{"compound": "cubic Rh", "space_group": "No. 225", "system": "unsupported (110) film with a thickness of 0.4 nm, made, number of atomic layers: 3, T: 300 K, transport axis: [001]", "method": "PBEsol + non-self-consistent spin-orbit coupling on rescaled r²SCAN geometries", "remark": "not checked against measurements; functionals differ widely on its moments; run without spin, though it may be magnetic", "(σ/τ)/(σ/τ)_bulk at equal constant τ": 0.225}